Computed values

SevenNet-l3i5 (machine-learned potential) predicts that Ba2HfPbO6 (space group P4/mmm) (+4.5% uniaxial strain along [100], other dimensions held) has an energy relative to the unstrained cell of 21.12 meV/atom and a uniaxial stress, positive in tension of 8.944 GPa.